Simulation summary

RPBE//rev-vdW-DF2 predicts that Rh(211) with an adlayer of Al atoms (slab cell with a surface area of 1.07 nm²) (remark: not checked against measurements; lies above a mixture of thinner and denser layers in rev-vdW-DF2) has an integral formation energy per adsorbate at 9.4 nm⁻², Al(s) reference of -1.50 eV, an integral formation energy per adsorbate at 12.2 nm⁻², Al(s) reference of -1.31 eV and an integral formation energy per adsorbate at 13.1 nm⁻², Al(s) reference of -1.22 eV. PBE0-D3(BJ) predicts that the gas-phase reaction MoF6 + H2O → MoF5(OH) + HF (remark: not checked against measurements) has an enthalpy of reaction at 298 K of 10.8 kJ mol⁻¹ and an entropy of reaction, ΔS_rxn (T = 298 K, P = 1 bar) of 19 J/(mol K). optB88-vdW//r2SCAN+rVV10 gives bis(ethylcyclopentadienyl)ruthenium adsorbed on a full inhibitor layer of butanethiol (bound by BuSH + OH* → C4H9S* + H2O; 3.3 per nm²) on OH-terminated amorphous HfO2 (6.7 OH nm⁻²) (in-plane cell area 1.19 nm²) (remark: not checked against measurements; one patch of a glass that a learned potential made) an E_ads of the molecule (negative = bound) of -1.03 eV. r2SCAN+rVV10 on rev-vdW-DF2 geometries predicts that an ordered monolayer of the amine C18H39N (R-NH2 → RNH2*, R = octadecyl) on unmodified ZrO2(-111) in the monoclinic phase (remark: this kind of calculation missed its lab check) has a coverage Γ with the lowest energy per adsorbed molecule (2.25 or 4.51) of 2.25 molecules/nm². LAK predicts that Nb3Ni2Si [Fd-3m] (r2SCAN structure) has an average carrier speed at the Fermi level of 1.52 ×10⁵ m/s. ωB97M-V/SMD//B3LYP-D4 with no outer waters predicts that [Sr(OH)2(H2O)6](aq) (distorted square antiprismatic, singlet) has a WBI(Sr–OH) of 0.07 and a maximum strontium–water bond order (Wiberg) of 0.05. CCSD(T)//ωB97X-D3(BJ) predicts that gaseous AlMeCl (name: chloro(methyl)aluminium) has an adiabatic ionization energy of 6.95 eV. r2SCAN on r2SCAN+rVV10 geometries predicts that a Cl atom (bonded to W; Cl-W 2.31 Å) of intact adsorbed WCl5 on Ir(111) slab with a p(2×2) array of O adatoms in threefold fcc positions (¼ monolayer) (surface coverage 0.98 nm⁻²) (remark: a bond of the surface opens) has a Bader effective charge of chlorine in the ground state of -0.49 e, a q_Bader(Cl) with the core hole (hole charge included) of 0.05 e and a Bader electrons gained by the adsorbate upon core-hole creation (overestimates the charge transfer) of 0.88. scalar-relativistic r2SCAN predicts that a two-atom system of uncharged Ti and Zn in free space (pair energy minus the sum of the isolated-atom energies, lowest state found) (remark: not checked against measurements) has an energy relative to the separated atoms at R = 0.5 Å of 1149.9 eV, an energy relative to the separated atoms at R = 0.6 Å of 604.0 eV, an energy relative to the separated atoms at R = 0.7 Å of 344.9 eV and an energy relative to the separated atoms at R = 0.8 Å of 210.5 eV. r2SCAN + T-matrix and Boltzmann transport gives the Sc_Si defect in diamond cubic silicon [#227] (q = +1, Sc relaxed off-site, no electron–phonon scattering, defect density 1e20 cm⁻³) (remark: this method missed its lab check on dopants that give free carriers; rough, as its electronic state depends on the k-points; rough, as an atom is too loosely held to be harmonic; sensitive to a small gap between the defect's levels) a lattice thermal conductivity κ_L at 300 K in the mass-only approximation for defect scattering of 143 W/m-K and a κ_lat at 300 K with the defect modeled as a pure force-constant perturbation of 57.4 W/m-K. DFT-HSE06 gives the Hf_Al defect in alpha-alumina [#167] (M_tot = 0 μ_B at q = -1, M_tot = 1 μ_B at q = -2) a mass-weighted displacement ΔQ between charge states -1 and -2 of 2.39 amu^½ Å and a maximum ionic displacement between the -1 and -2 charge states of 0.21 Å. harmonic transition-state theory on rev-vdW-DF2 predicts that the reaction step from Al(CH3)3* and MoO2Cl2* to Al(CH3)3Cl* and MoO2Cl* on the Mo(111) facet (remark: this method missed its lab check on barriers; only an estimate, as no saddle converged) has a log10 of the forward reaction rate per site in s⁻¹ at unit coverages and 200 °C of -9.5, a log10 of the forward reaction rate per site in s⁻¹ at unit coverages and 300 °C of -5.6, a log10 of the forward reaction rate per site in s⁻¹ at unit coverages and 400 °C of -2.9 and a log10 of the backward rate constant in site⁻¹ s⁻¹ at 300 °C and unit coverages of 1.8. CCSD(T)//ωB97X-D3(BJ) gives the gas-phase dissociative ionization e⁻ + AlHI → AlI + H⁺ + 2 e⁻ (remark: not checked against measurements) a thermochemical reaction threshold ΔE(0 K) of 15.15 eV. harmonic transition-state theory on optB88-vdW//rev-vdW-DF2 gives the reaction TaHF4* → TaF4* + H* on Al-terminated Al3Ta(110) (remark: the same calculation in rev-vdW-DF2 missed its lab check on barriers) a log10 k_fwd (s⁻¹) at 200 °C of 10.1, a log10 k_fwd (s⁻¹) at 300 °C of 10.7, a log10 k_fwd (s⁻¹) at 400 °C of 11.1 and a log10 of the backward rate constant in site⁻¹ s⁻¹ at 300 °C and unit coverages of 12.3. rev-vdW-DF2 with HSE06 band edges predicts that the Sn_As defect in arsenic triselenide [#12] (at the 4i position with 6 Se nearest neighbours, average bond length 2.68 Å, with elemental reservoirs) (remark: not checked against measurements) has a defect formation energy at mid-gap of -0.39 eV and a most stable charge state with the Fermi level at midgap of 1 e. RPBE//r2SCAN+rVV10 gives the reaction Ru(tmm)(CO)3 → C7H5O3Ru* + H* (by C-H scission, on the surface's metal atoms; Ru(tmm)(CO)3 = tricarbonyl(trimethylenemethane)ruthenium) on Ru(0001), with a quarter layer of O in hcp hollows (2×2) (1.01 nm² cell) (remark: r2SCAN+rVV10 missed its lab check on barriers) an activation energy from the adsorbed state of 1.24 eV and an apparent activation energy relative to the separated reactants of 1.12 eV.